clean NiSi(010) (Pnma setting, b the shortest axis), Cl atom (bonded to Mo, and to 2 Ni of the surface) of intact adsorbed MoCl5, coverage 0.89 per nm² by r2SCAN+rVV10 (remark: the thin slab distorts; the surface is metastable, as it has a lower form; partly dissociated, with a bond stretched by over 18%; at best metastable, as a reacted form is lower) → Cl–Mo bond length 2.66 angstrom, shortest Cl–Ni bond length to the surface 2.38 angstrom, length of the longest bond from chlorine to surface nickel 2.61 angstrom, height above the topmost non-hydrogen atom of the adsorbate-free surface 2.0 angstrom